formula	symmetry	system	method	result
Pb3TiO4	P21/m, monoclinic	without spin polarization	r²SCAN+U+rVV10	density 9.02 g/cm³; states at Fermi level 0.08 per eV per atom
bismuth oxide (Bi2O3)	P62, hexagonal	-	DD-RSH-CAM with spin-orbit coupling	theoretical excess of the least direct gap over the band gap by DD-RSH-CAM 0.10 eV
Pt2TcO6	P-31m	-	r2SCAN	bulk modulus 241 GPa
CsGa3Te8Cl12	P1	-	DD-r²SCANH with spin-orbit coupling	theoretical band gap 1.79 eV
Ba3LaNb3O12	P-1, triclinic	-	r2SCAN	net moment 0.00 μB per atom
Sr2AgCdSnBi	P3m1, trigonal	-	r²SCAN+rVV10	net moment 0.00 μB per atom
YRhWO6	P21	-	r2SCAN	density 7.09 g/cm³; energy above competing phases 44 meV/atom; cohesive energy 6.23 eV/atom
Fe3Zn	Fm-3m	(311) surface	r2SCAN	work function 3.97 eV
AgHg2InTe4	P-42m, tetragonal	-	r²SCAN+rVV10	volume 34.1 Å³ per atom
Bi2Sb2TeSe5	Pm	-	r²SCAN+rVV10	volume 29.1 Å³ per atom
Ti2Au5As2	Cmcm, orthorhombic	-	r²SCAN+rVV10	volume 17.4 Å³ per atom
FeSi3	Imma, orthorhombic	-	r2SCAN	energy of formation -0.13 eV per atom